First-principles data

Formula, Symmetry, Case, Method, Calculated electronic band gap [eV]
tetragonal Ti₂WRh, P4/mmm, -, rSCAN, 0.00
orthorhombic Zr₄PdAg, Cmmm, lattice fixed to that of Zr₄PdCu, HSE, 0.00
cubic Zr₃SnH, Pm3̄m, -, optB88-vdW, 0.00
HgHfO3, R-3c, -, DSH, 3.52